First-principles data

layered hexagonal (held flat) GaN with Zn on 16.7% of the cation sites and Zr on 16.7% of the cation sites, clamped to the wurtzite phase's (0001) plane at 0% biaxial strain, one quasi-random Ga32Zn8Zr8N48 cell; r²SCAN+rVV10; effective number of nearest neighbors of N: 3.2; mean bond length of nitrogen atoms: 1.901 Å
GaN in the flat-layer P6_3/mmc-type hexagonal structure (planarity imposed), with Zn on 4.17% and Ge on 4.17% of cation sites, stress-free, Ga44Zn2Ge2N48 SQS supercell, one configuration; r²SCAN+rVV10; effective number of nearest neighbors of N: 3.5; mean bond length of nitrogen atoms: 1.934 Å
AlN in the flat-layer P6_3/mmc-type hexagonal structure (planarity imposed), with Be on 12.5% and Hf on 12.5% of cation sites, stress-free, Al36Be6Hf6N48 SQS supercell, one configuration; r²SCAN+rVV10; effective number of nearest neighbors of N: 4.3; mean bond length of nitrogen atoms: 1.942 Å
Al0.67Sc0.33N:Ti,C (rock salt, Ti cation fraction 8.33%, C anion fraction 8.33%), stress-free, Al28Sc16Ti4C4N44 SQS supercell, one configuration; r²SCAN+rVV10; effective number of nearest neighbors of N: 5.8; mean bond length of nitrogen atoms: 2.110 Å; effective number of nearest neighbors of C: 5.8; mean bond length of carbon atoms: 2.096 Å
sphalerite-structure AlN:(Ga,Lu) with 8.33 at.% Ga and 8.33 at.% Lu relative to all cations, stress-free, Al40Ga4Lu4N48 SQS supercell, one configuration; r²SCAN+rVV10; effective number of nearest neighbors of N: 3.9; mean bond length of nitrogen atoms: 1.912 Å
sphalerite-structure AlN:(B,La) with 8.33 at.% B and 8.33 at.% La relative to all cations, stress-free, Al40B4La4N48 SQS supercell, one configuration; r²SCAN+rVV10; effective number of nearest neighbors of N: 3.3; mean bond length of nitrogen atoms: 1.835 Å
sphalerite-structure AlN:(Zn,W) with 12.5 at.% Zn and 4.17 at.% W relative to all cations, stress-free, Al40Zn6W2N48 SQS supercell, one configuration; r²SCAN+rVV10; effective number of nearest neighbors of N: 3.9; mean bond length of nitrogen atoms: 1.900 Å